Task: estimate the TASK result for O-deficient site (V_O) with added N close to the a-Hf0.5Zr0.5O2/a-SiO2 interface (at a depth of 1.2 Å in amorphous Hf0.5Zr0.5O2 from interface 1) (remark: one site in one model; the defect moves or rebonds away from this site; includes a wider rearrangement of the stack; an unsure charge correction; the same calculation in HSE06 missed its lab check).
Answer: E_t − E_v (+4/-1), a-Hf0.5Zr0.5O2 1.74 eV